[harmonic transition-state theory on optB88-vdW//rev-vdW-DF2] the reaction Ru(EtCp)(dmpd)* → Ru(EtCp)* + dmpd* on Ru(10-15), dmpd: 2,4-dimethylpentadienyl (remark: the same calculation in rev-vdW-DF2 missed its lab check on barriers): log10 of the forward rate constant in s⁻¹ (200 °C) = 11.6, log10 of the forward rate constant in s⁻¹ (300 °C) = 11.8, log10 of the forward rate constant in s⁻¹ (400 °C) = 12.0
[harmonic transition-state theory on optB88-vdW//rev-vdW-DF2] reaction Rh(C2H4)2(Cp)* + H* → Rh(C2H4)2* + CpH* on Rh(211) precovered with 11.2 H per nm², supercell area of 1.78 nm² (remark: the same calculation in rev-vdW-DF2 missed its lab check on clean surfaces' barriers; an adsorbate's ring lies on the surface, and has nearly left its metal; an adsorbed state may be short-lived; only an estimate, as no saddle converged; may be too fast, as any rise to the separated fragments isn't counted): log10 of the forward rate constant in s⁻¹ (200 °C, per site at unit coverages) = 7.2, log10 of the forward rate constant in s⁻¹ (300 °C, per site at unit coverages) = 8.3, log10 of the forward rate constant in s⁻¹ (400 °C, per site at unit coverages) = 9.1
[harmonic transition-state theory on RPBE//rev-vdW-DF2] the reaction SiHN(C(CH3)(NCH(CH3)2))(CH(CH3)2)* → SiN(C(CH3)(NCH(CH3)2))(CH(CH3)2)* + H* on Ni/Si-terminated NiSi(010) (axes b < a < c) (remark: may include a sideways shift of the top layer, which this method favours): log10 of the forward rate constant in s⁻¹ (200 °C) = 4.0, log10 of the forward rate constant in s⁻¹ (300 °C) = 5.6, log10 of the forward rate constant in s⁻¹ (400 °C) = 6.8
[harmonic transition-state theory on r2SCAN+rVV10//rev-vdW-DF2] the reaction Ti(CH3CH(CH3)O)4* + H* → Ti(CH3CH(CH3)O)3* + CH3CH(CH3)OH* on Si-terminated C54-TiSi2(111) precovered with 13.2 H per nm², 1.82 nm² cell (remark: the same calculation in rev-vdW-DF2 missed its lab check on clean surfaces' barriers; the surface itself rearranges; the layer rearranges into a lower form than its reference; the layer has a lower arrangement that the search missed; the layer rearranges into a higher form than its reference, and a lower one may exist; the search may have missed a lower arrangement of the layer; may include a further rebuilding of the surface; the barrier may be too low, as DFT didn't follow the whole path; may be too fast, as any rise to the separated fragments isn't counted): log10 of the forward rate constant in s⁻¹ (200 °C, per site at unit coverages) = -5.5, log10 of the forward rate constant in s⁻¹ (300 °C, per site at unit coverages) = -2.2, log10 of the forward rate constant in s⁻¹ (400 °C, per site at unit coverages) = 0.1